DFT results

4H-SiC in P63mc, B on Si's site next to a vacancy of C, 4H polytype, charge +1, C3v symmetry by PBEsol at r2SCAN's lattice -> average distance between the defect B atom and 3 neighboring C atoms 1.631 angstrom
C in Fd-3m, B_C–Ge_C center, charge state +1, C_3v symmetry by HSE06 at r2SCAN's lattice -> average distance between the defect B atom and 3 neighboring C atoms 1.525 angstrom